AgAsS (space group Pnma) by DFT (PBEsol) (remark: without LO-TO splitting) -> highest optical phonon frequency at Γ 381 cm-1
Mo2Nb (space group Fd-3m) by SevenNet-0 (machine-learned potential) -> isotropic shear modulus μ (Hill approximation) 25.35 GPa, Young's modulus E in the Hill approximation 72.83 GPa, second-order elastic constant C11 212.4 GPa, second-order elastic constant C12 181.7 GPa, second-order elastic constant C44 35.48 GPa, largest normal-mode wavenumber at the simulation cell's Brillouin-zone center 272.6 cm-1